Simulation summary

- triclinic ZnCu<sub>2</sub>Al<sub>2</sub>Se<sub>6</sub> in P1: r²SCAN density of electronic states g(E) within roughly 0.4 eV on either side of the Fermi level 0.468 states/eV per atom
- WGe2 in I4/mmm: r²SCAN density of electronic states g(E) within roughly 0.2 eV on either side of the Fermi level 0.209 states/eV per atom, avg. Fermi velocity v<sub>F</sub> 4.665 10⁵ m/s
- tetragonal Nb<sub>7</sub>Ge in I4/mmm: r²SCAN density of electronic states g(E) within roughly 0.2 eV on either side of the Fermi level 1.107 states/eV per atom
- tetragonal NaAu<sub>2</sub>PO<sub>4</sub> in I-42m: GGA-PBEsol V/N 13.3 Å3/atom
- tetragonal Ru<sub>5</sub>CoNi<sub>2</sub> in I4/mmm: GGA-PBEsol DOS spin polarization near E<sub>F</sub> -4.36 %, maximum atom-resolved spin moment 1.135 μ_B, magnetocrystalline anisotropy K per atom (K > 0 for an easy axis) 0.001 meV atom⁻¹, volumetric magnetocrystalline anisotropy K<sub>mc</sub> (positive for easy axis, negative for easy plane) 0.007 MJ/m³, local orbital moment on the most magnetic species 0.072 μ_B
- orthorhombic Mg<sub>4</sub>La<sub>2</sub>PtCd in Amm2: PET-OMAD-S (machine-learned potential) heat of formation -0.39 eV atom⁻¹
- orthorhombic TbPtC<sub>2</sub> in Amm2, under uniaxial strain of +1% in the [100] direction: PET-OMat-S (machine-learned potential) energy difference ΔE with respect to the unstrained lattice 0.681 meV atom⁻¹, stress along the uniaxial loading direction (positive for tension) 1.535 GPa
- trigonal V<sub>3</sub>FeAl<sub>2</sub>C<sub>2</sub> in P3m1, +2% (0001) biaxial strain: r²SCAN unit-cell edge length a 2.948 Å, unit-cell parameter c 12.63 Å, density ρ 5.006 g cm⁻³, mean nearest-neighbour distance 2.173 Å, d<sub>min</sub>(C–first shell) 1.989 Å, distance from C to its farthest first-shell neighbor 2.027 Å